ReMn7Co16Si8 [Fm-3m]
functional: DFT (r2SCAN)
remark: the magnetic order is undecided
maximum local moment m_max: 3.17 Bohr magnetons
Js: 1.32 T
Fermi-level spin polarization magnitude: 100 %